We ran LAK on r2SCAN geometries on an In atom (bonded to 6 O; to 5 O without the defect; 3.12 Å from the defect) at interstitial H (charge -1; as H on metal; nearest metals Ga at 1.8 Å, In at 2.0 Å, In at 2.7 Å, In at 3.1 Å and In at 3.4 Å) in amorphous indium gallium oxide with an atomic In:Ga ratio of 1:1 (remark: such values missed their lab check, which had only other elements; a learned potential made the glass; usually not the lowest form at this charge; includes a lasting rearrangement of the glass) and found that its C_Q (e²qQ/h) of ¹¹⁵In is -228 MHz. We ran LAK on r2SCAN geometries on an In atom (bonded to 5 O; 2.65 Å from the defect) at interstitial H (charge -1; as a hydroxyl; nearest metals Zn at 2.5 Å, In at 2.7 Å, Zn at 2.7 Å, Ga at 3.0 Å and Zn at 3.2 Å) in amorphous InGaZnO4 of low density (5.24 g/cm³) (remark: such values missed their lab check, which had only other elements; a learned potential made the glass; metals trap two of the electrons, and in HSE06 such forms are almost never as stable as charge +1; includes a lasting rearrangement of the glass; the sign means little, as η is near 1) and found that its C_Q (e²qQ/h) of ¹¹⁵In is -146 MHz. When an In atom (bonded to 5 O; 2.77 Å from the defect) at interstitial H (charge +1; as a hydroxyl; nearest metals Zn at 2.6 Å, In at 2.6 Å, In at 2.8 Å, Zn at 2.8 Å and Ga at 3.0 Å) in amorphous oxide with a metal composition of In:Ga:Zn = 1:1:2 is calculated with r2SCAN meta-GGA (remark: such values missed their lab check, which had only other elements; a learned potential made the glass), the C_Q (e²qQ/h) of ¹¹⁵In is 138 MHz and the asymmetry parameter of the nuclear quadrupole interaction is 0.12. When an In atom (neighbours O at 2.11, 2.17, 2.23 and 2.30 Å; H at 1.74 Å; nearest metal Zn at 3.05 Å; 1.74 Å from the defect) at an O vacancy holding two H (charge 0; as two H on metals; the missing O was bonded to 3 In; nearest metals In at 2.0 Å, In at 2.3 Å, In at 2.8 Å, Zn at 3.5 Å and Zn at 3.6 Å) in amorphous indium zinc oxide with an atomic In:Zn ratio of 1:5 is calculated with LAK on r2SCAN geometries (remark: such values missed their lab check, which had only other elements; a learned potential made the glass), the C_Q (e²qQ/h) of ¹¹⁵In is -326 MHz and the asymmetry parameter of the nuclear quadrupole interaction is 0.73.